melt-quenched amorphous Al21.6La18.4O60
functional: r²SCAN+rVV10
remark: a learned potential made the glass
density: 4.829 g/cm3
Young's modulus: 98.293 GPa
mean number of nearest neighbours around a cation: 5.471
average bond length d_avg: 2.193 Å
formation energy relative to the pure elements: -3.486 eV per atom

melt-quenched amorphous Ta18.7Al5.8Nb3.7Si2.4O69.4
functional: r²SCAN+rVV10
remark: a learned potential made the glass
density: 6.11 g/cm3

melt-quenched amorphous AsSbSe (atomic ratio As:Sb:Se = 33:26:41)
functional: r²SCAN+rVV10
remark: a learned potential made the glass
density: 5.054 g/cm3
Young's modulus: 19.617 GPa
average coordination number: 2.650
average bond length d_avg: 2.582 Å
formation energy relative to the pure elements: -0.053 eV per atom

amorphous Sb29Ge17Te54
functional: r²SCAN+rVV10
remark: a learned potential made the glass
density: 5.784 g/cm3
Young's modulus: 24.105 GPa
average coordination number: 2.830
average bond length d_avg: 2.844 Å
formation energy relative to the pure elements: 0.026 eV per atom

melt-quenched amorphous La21Ti15.8O63.2
functional: r²SCAN+rVV10
remark: a learned potential made the glass
density: 5.45 g/cm3

melt-quenched amorphous SbTeS (atomic ratio Sb:Te:S = 53:28:19)
functional: r²SCAN+rVV10
remark: a learned potential made the glass
density: 5.479 g/cm3
Young's modulus: 22.898 GPa
average coordination number: 2.660
average bond length d_avg: 2.783 Å
formation energy relative to the pure elements: -0.025 eV per atom

melt-quenched amorphous Zr16.5Ta11Al4.8O67.7
functional: r²SCAN+rVV10
remark: a learned potential made the glass
density: 6.09 g/cm3

melt-quenched amorphous Al22Y13.3Si3.9O60.8
functional: a learned potential
density: 3.758 g/cm3
atomic number density ρ0: 79.105 atoms/nm³
mean cation co-ordination number: 5.095

melt-quenched amorphous Al27.9Si8.5Ba2.3O61.2
functional: r²SCAN+rVV10
remark: a learned potential made the glass
density: 3.13 g/cm3

melt-quenched amorphous Ti18.1Ta13.1O68.8
functional: r²SCAN+rVV10
remark: a learned potential made the glass
density: 5.85 g/cm3

melt-quenched amorphous SiAsTeSe (atomic ratio Si:As:Te:Se = 9:20:41:30)
functional: r²SCAN+rVV10
remark: a learned potential made the glass
density: 4.756 g/cm3
Young's modulus: 16.824 GPa
average coordination number: 2.440
average bond length d_avg: 2.536 Å
formation energy relative to the pure elements: -0.043 eV per atom

amorphous Cu75La25
functional: r2SCAN
remark: a learned potential made the glass
density: 7.61 g/cm3